Calculated properties

| compound | space group | functional | density of states at the Fermi level [per eV per atom] |
|---|---|---|---|
| CrMn$_{2}$AlC | P4/mmm | r2SCAN | 0.41 |
| SrCu$_{3}$Si | Imma | r2SCAN | 0.32 |
| Sc$_{6}$PdGa$_{3}$ | P2$_{1}$/m | r2SCAN | 0.76 |
| WNi$_{5}$Rh$_{6}$ | C2/m | r2SCAN | 1.08 |
| Nb$_{2}$W$_{3}$B$_{2}$ | C2/m | r2SCAN | 0.34 |
| Zr$_{2}$Ag$_{2}$Zn$_{15}$ | R$\bar{3}$m | r2SCAN | 0.27 |
| Ba2MgZn3Al4 | P-4m2 | r2SCAN | 0.44 |
| Y$_{2}$CuZn$_{3}$Ga$_{4}$ | P$\bar{4}$m2 | r2SCAN | 0.32 |
| NiPt$_{12}$Cu$_{6}$ | R$\bar{3}$ | r2SCAN | 0.74 |
| Ba$_{2}$Mg$_{15}$Ag$_{2}$ | R$\bar{3}$m | r2SCAN | 0.50 |
| CaGa$_{6}$ | P4/mmm | r2SCAN | 0.27 |
| LaIrGa$_{5}$ | P4/mmm | r2SCAN | 0.30 |